Task: estimate the HSE result for ZnCo2Gd3 (P4/mmm, No. 123) (lattice parameters set to Lu3Co2Zn values).
Answer: DOS near EF (about ±0.2 eV) 0.509 states/eV per atom, electron spin polarization in an energy window around EF 11.14 % and maximum spin magnetic moment on a single atom 6.905 Bohr magnetons

Q: What does LDA (VWN) give for GaTi7N2 (Fm-3m, No. 225)?
A: The DOS near EF (about ±0.2 eV) is 1.024 states/eV per atom.

Q: What does LDA give for Ru3Cr (Imm2, No. 44)?
A: The DOS near EF (about ±0.2 eV) is 1.006 states/eV per atom and the ⟨vF⟩ is 4.045 10⁵ m/s.

Task: estimate the r²SCAN result for Al4Ni2PtW (R3m, No. 160) (under uniaxial strain of +1.5% in the [11-20] direction).
Answer: DOS near EF (about ±0.2 eV) 0.524 states/eV per atom, ΔE vs. the undeformed cell 1.507 meV per atom and σ_uniaxial (tensile > 0) 2.445 GPa

Q: What does r²SCAN give for Ti3Co2PtSi3 (Cm) (+3% uniaxial strain along [001], other dimensions held)?
A: The DOS near EF (about ±0.2 eV) is 0.675 states/eV per atom, the ΔE vs. the undeformed cell is 8.575 meV per atom and the σ_uniaxial (tensile > 0) is 6.381 GPa.

Task: estimate the rev-vdW-DF2 result for Cu2Se3 (Cmcm, No. 63).
Answer: DOS near EF (about ±0.2 eV) 0.478 states/eV per atom

Q: What does GGA-PBEsol give for Mn3Cr2V (P4/mmm, No. 123) (+2.25% [001]/[110] shear strain)?
A: The DOS near EF (about ±0.2 eV) is 1.339 states/eV per atom, the ΔE vs. the undeformed cell is 1.954 meV per atom and the tangential stress is 2.525 GPa.

Q: What does GGA-PBEsol give for MoRu2Al6 (Fmmm) (+0.5% biaxial strain in the (001) plane)?
A: The DOS near EF (about ±0.2 eV) is 0.702 states/eV per atom, the ΔE vs. the undeformed cell is 0.681 meV per atom and the average in-plane normal stress (+ tensile, − compressive) is 1.415 GPa.

Q: What does LDA give for Ag3RuSc4 (P4/mmm, No. 123)?
A: The DOS near EF (about ±0.2 eV) is 0.807 states/eV per atom.

Q: What does rMS-RPBEl give for In4AuAgYb2 (Amm2, No. 38) (under uniaxial strain of +3% in the [010] direction)?
A: The DOS near EF (about ±0.2 eV) is 0.327 states/eV per atom.

Q: What does WC give for IrYP (P-6m2, No. 187)?
A: The DOS near EF (about ±0.2 eV) is 0.671 states/eV per atom and the ⟨vF⟩ is 4.751 10⁵ m/s.

Task: estimate the HSE result for LaCdGa2Al4 (P4/mmm).
Answer: DOS near EF (about ±0.2 eV) 0.253 states/eV per atom

Task: estimate the HSE result for Mg3Co2Y (P6/mmm, No. 191).
Answer: DOS near EF (about ±0.2 eV) 0.488 states/eV per atom, electron spin polarization in an energy window around EF -8.78 %, C11 43.55 GPa, C12 95.91 GPa, C13 42.93 GPa and C33 103.6 GPa

In the lab, unstrained Pd3Mn (long-period Cu3Au-type superlattice, I4/mmm) shows an ordered moment of 4.1 μB (powder, for Mn, neutron diffraction).
Task: estimate the r²SCAN result for D023 Pd3Mn (biaxial ε∥ = -4.5%, (001) plane).
Answer: DOS near EF (about ±0.2 eV) 0.600 states/eV per atom, electron spin polarization in an energy window around EF -21.65 %, maximum spin magnetic moment on a single atom 4.160 Bohr magnetons, ΔE vs. the undeformed cell 34.90 meV per atom and average in-plane normal stress (+ tensile, − compressive) -9.990 GPa

Task: estimate the HSE result for Cu3Au4Ni (Pmmm, No. 47).
Answer: DOS near EF (about ±0.2 eV) 0.279 states/eV per atom

Q: What does r²SCAN give for Sc2OS2 (P4/nmm, No. 129)?
A: The DOS near EF (about ±0.2 eV) is 0.141 states/eV per atom.

Q: What does HSEsol give for Al3Zn3Ag2 (R32, No. 155) (remark: doubtful)?
A: The DOS near EF (about ±0.2 eV) is 0.127 states/eV per atom.

Task: estimate the r²SCAN result for Hg5Pt3 (Cmmm, No. 65) (lattice parameters set to Pt3Ag5 values) (remark: doubtful).
Answer: DOS near EF (about ±0.2 eV) 0.263 states/eV per atom

Q: What does r²SCAN give for Ni4Mn2NbTa (P4/mmm, No. 123) (+1% uniaxial deformation along [001], cell otherwise fixed)?
A: The DOS near EF (about ±0.2 eV) is 0.649 states/eV per atom, the electron spin polarization in an energy window around EF is -53.39 %, the maximum spin magnetic moment on a single atom is 3.061 Bohr magnetons, the ΔE vs. the undeformed cell is 1.208 meV per atom and the σ_uniaxial (tensile > 0) is 3.109 GPa.

Task: estimate the GGA-PBEsol result for InB3NP3 (Pm, No. 6).
Answer: DOS near EF (about ±0.2 eV) 0.190 states/eV per atom

Q: What does rev-vdW-DF2 give for HfVCN (R3m, No. 160) (+1.5% uniaxial deformation along [1-100], cell otherwise fixed)?
A: The DOS near EF (about ±0.2 eV) is 0.471 states/eV per atom and the ⟨vF⟩ is 3.830 10⁵ m/s.

Task: estimate the GGA-PBEsol result for NiAl3 (Pmmm) (-0.8% biaxial strain in the (010) plane).
Answer: DOS near EF (about ±0.2 eV) 0.401 states/eV per atom, ⟨vF⟩ 7.359 10⁵ m/s, ΔE vs. the undeformed cell 0.879 meV per atom and average in-plane normal stress (+ tensile, − compressive) -1.541 GPa

Q: What does LDA give for VAs2 (I4/mmm, No. 139)?
A: The DOS near EF (about ±0.2 eV) is 0.619 states/eV per atom and the ⟨vF⟩ is 5.301 10⁵ m/s.

Q: What does r²SCAN give for ZnFeSr2O6 (Fm-3m, No. 225)?
A: The DOS near EF (about ±0.2 eV) is 0.417 states/eV per atom, the electron spin polarization in an energy window around EF is -92.75 % and the maximum spin magnetic moment on a single atom is 2.498 Bohr magnetons.